First-principles data

an O vacancy with added F near the interface of amorphous HfO2 on amorphous Al2O3, 5.5 Å into the amorphous HfO2 from interface 1 | HISS (remark: one site in one model; a lower structure may be missing; includes a wider rearrangement of the stack; not checked against measurements) | passivation reaction energy (negative if exothermic) exchanging atoms with F2 molecules (Fermi level at mid-gap of amorphous HfO2): -4.53 eV | passivation reaction energy (negative if exothermic) from HF, releasing 1/2 H2 (Fermi level at mid-gap of amorphous HfO2): -1.49 eV
regular Si-Si bond with added F near the interface of SiO₂ on Si₀.₇₅Ge₀.₂₅(001) strained to Si, 1.5 Å from interface 1 on the Si₀.₇₅Ge₀.₂₅ side | HSE06 (remark: one site in one model; the passivant doesn't stay bonded at the defect; the defect moves or rebonds away from this site; its depth differs with its charge; not checked against measurements) | passivation reaction energy (negative if exothermic) exchanging atoms with F2 molecules (Fermi level at mid-gap of Si0.75Ge0.25): -3.54 eV | passivation reaction energy (negative if exothermic) from HF, releasing 1/2 H2 (Fermi level at mid-gap of Si0.75Ge0.25): -0.64 eV
nitrogen dangling bond with two Si neighbours and one Ga neighbour plus an added F atom, near the interface of Si₃N₄ grown on the polar faces of GaN, Ga-face (0001) GaN/a-Si₃N₄ interface 1, 1.3 Å into the Si₃N₄ | HISS (remark: one site in one model; the site was built around H, so may be tight; a lower structure may be missing; the passivant doesn't stay bonded at the defect; the defect moves or rebonds away from this site; not checked against measurements) | passivation reaction energy (negative if exothermic) exchanging atoms with F2 molecules (Fermi level at mid-gap of GaN): -1.83 eV | passivation reaction energy (negative if exothermic) from HF, releasing 1/2 H2 (Fermi level at mid-gap of GaN): 1.21 eV
V_O with 2 added F near the m-HfO₂(001)/a-SiO₂ interface, at a depth of 0.8 Å in monoclinic HfO₂ from interface 2 | HISS (remark: one site in one model; a lower state of another sort isn't counted; not checked against measurements) | passivation reaction energy (negative if exothermic) exchanging atoms with F2 molecules (Fermi level at mid-gap of monoclinic HfO2): -9.27 eV | passivation reaction energy (negative if exothermic) from 2 HF, releasing H2 (Fermi level at mid-gap of monoclinic HfO2): -3.19 eV
substitutional carbon (C_O) with additional fluorine near the a-HfO₂/a-InGaZnO₄ heterointerface, d_int = 0.9 Å (in a-InGaZnO₄, from interface #1) | HSE06 (remark: one site in one model; includes a wider rearrangement of the stack; its depth differs with its charge; an unsure charge correction; not checked against measurements) | passivation reaction energy (negative if exothermic) exchanging atoms with F2 molecules (Fermi level at mid-gap of amorphous InGaZnO4): -3.88 eV | passivation reaction energy (negative if exothermic) from HF, releasing 1/2 H2 (Fermi level at mid-gap of amorphous InGaZnO4): -0.97 eV
Si_2Ge≡Ge• dangling bond with added F, near the SiO₂/relaxed Si₀.₅Ge₀.₅(001) interface, 1.4 Å from interface 1 on the Si₀.₅Ge₀.₅ side | r2SCAN (remark: one site in one model; the site was built around H, so may be tight; a lower structure may be missing; not checked against measurements) | passivation reaction energy (negative if exothermic) exchanging atoms with F2 molecules (Fermi level at mid-gap of Si0.5Ge0.5): -3.86 eV | passivation reaction energy (negative if exothermic) from HF, releasing 1/2 H2 (Fermi level at mid-gap of Si0.5Ge0.5): -1.04 eV
SiO₂ layer on Si(001) (model no. 2), Si dangling bond (backed by three Si, a centre of the Pb family) with added F near the interface, Si side of interface 2, d = 1.3 Å | HISS (remark: one site in one model; the site was built around H, so may be tight; a lower structure may be missing; not checked against measurements) | passivation reaction energy (negative if exothermic) exchanging atoms with F2 molecules (Fermi level at mid-gap of Si): -4.85 eV | passivation reaction energy (negative if exothermic) from HF, releasing 1/2 H2 (Fermi level at mid-gap of Si): -1.81 eV
N dangling bond (backed by two Si) with added F near the interface of Si₃N₄ on the polar faces of Al₀.₂₅Ga₀.₇₅N, N-face (0001̄) Al₀.₂₅Ga₀.₇₅N/a-Si₃N₄ interface 2, 4.6 Å into the Si₃N₄ | r2SCAN (remark: one site in one model; the site was built around H, so may be tight; a lower structure may be missing; the passivant doesn't stay bonded at the defect; the defect moves or rebonds away from this site; not checked against measurements) | passivation reaction energy (negative if exothermic) exchanging atoms with F2 molecules (Fermi level at mid-gap of Al0.25Ga0.75N): -1.46 eV | passivation reaction energy (negative if exothermic) from HF, releasing 1/2 H2 (Fermi level at mid-gap of Al0.25Ga0.75N): 1.36 eV
F-decorated N vacancy close to the interface of Si₂N₂O on Si(001), Si side of interface 1, d = 0.2 Å | r2SCAN (remark: one site in one model; not checked against measurements) | passivation reaction energy (negative if exothermic) exchanging atoms with F2 molecules (Fermi level at mid-gap of Si): -4.35 eV | passivation reaction energy (negative if exothermic) from HF, releasing 1/2 H2 (Fermi level at mid-gap of Si): -1.54 eV
N-vacancy–2F complex near the interface of an Al₂SiO₅ overlayer on GaN(0001), 1.5 Å inside GaN from interface 1, Al₂SiO₅/GaN on the (0001) Ga face | HSE06 (remark: one site in one model; the defect moves or rebonds away from this site; includes a wider rearrangement of the stack; not checked against measurements) | passivation reaction energy (negative if exothermic) exchanging atoms with F2 molecules (Fermi level at mid-gap of GaN): -5.53 eV | passivation reaction energy (negative if exothermic) from 2 HF, releasing H2 (Fermi level at mid-gap of GaN): 0.28 eV